{"formula": "SnSSe", "sg": "Imma, #74", "case": "(110)-oriented surface, d_slab = 5.3 Å", "xc": "PET-MAD-S 1.6 (machine-learned potential)", "surface energy σ [J m-2]": 0.33}
{"formula": "rocksalt PbSe", "case": "(110)-oriented surface, d_slab = 13.1 Å", "xc": "LAK", "remark": "doubtful: it includes the strain energy of another functional's geometry", "surface energy σ [J m-2]": 0.26}
{"formula": "LiBeP", "sg": "P4/nmm, #129", "case": "(100)-oriented surface, d_slab = 9.0 Å", "xc": "r2SCAN meta-GGA", "remark": "doubtful: it includes the strain energy of another functional's geometry", "surface energy σ [J m-2]": 0.79}
{"formula": "B2 CoAl", "sg": "Pm-3m, #221", "case": "(110)-oriented surface, d_slab = 8.0 Å", "xc": "GGA-PBE", "remark": "doubtful: it includes the strain energy of another functional's geometry", "surface energy σ [J m-2]": 2.15}
{"formula": "face-centered cubic Cu", "case": "(001)-oriented surface, d_slab = 10.9 Å", "xc": "rVV10", "remark": "doubtful: it includes the strain energy of another functional's geometry", "surface energy σ [J m-2]": 1.64, "measured": "Cu (Fm-3m): mean surface energy 1.67 J/m²"}
{"formula": "MgAg2", "sg": "Cmcm", "case": "(001) surface, 7.1 Å film", "xc": "PET-OMAD-S (machine-learned potential)", "surface energy σ [J m-2]": 0.89}
{"formula": "Ta2WCo9", "sg": "R-3m, #166", "case": "(0001)-oriented surface, d_slab = 12.3 Å", "xc": "EAM (force field)", "surface energy σ [J m-2]": 2.11}
{"formula": "Ga2NAs", "sg": "R3m, #160", "case": "(11-20)-oriented surface, d_slab = 5.4 Å", "xc": "PET-MAD-S 1.6 (machine-learned potential)", "surface energy σ [J m-2]": 0.50}
{"formula": "Ni2B", "sg": "I4/mcm", "case": "(100) surface, 4.9 Å film", "xc": "PET-OMat-S (machine-learned potential)", "surface energy σ [J m-2]": 2.59}
{"formula": "CuO", "sg": "P42/mmc", "case": "(101) surface, 10.1 Å film", "xc": "GGA-PBEsol", "surface energy σ [J m-2]": 0.75}
{"formula": "TiRuAgAl", "sg": "F-43m, #216", "case": "(110)-oriented surface, d_slab = 6.6 Å", "xc": "GGA-PBE", "surface energy σ [J m-2]": 1.50}
{"formula": "Nb2O5", "sg": "Pmmn", "case": "(010) surface, 12.9 Å film", "xc": "GGA-PBEsol", "surface energy σ [J m-2]": 0.72}
{"formula": "LaYO3", "sg": "P3m1, #156", "case": "(11-20)-oriented surface, d_slab = 5.7 Å", "xc": "rev-vdW-DF2", "surface energy σ [J m-2]": 1.41}
{"formula": "α-cristobalite-like CO2", "case": "(001)-oriented surface, d_slab = 12.7 Å", "xc": "GGA-PBE", "surface energy σ [J m-2]": -0.73}
{"formula": "MgCu3", "sg": "R-3m, #166", "case": "(11-20)-oriented surface, d_slab = 8.1 Å", "xc": "PET-OMAD-S (machine-learned potential)", "surface energy σ [J m-2]": 1.11}
{"formula": "InGaP2", "sg": "Pmn2_1, #31", "case": "(110)-oriented surface, d_slab = 3.6 Å", "xc": "PBE+D3(BJ)", "remark": "doubtful: it includes the strain energy of another functional's geometry", "surface energy σ [J m-2]": 0.89}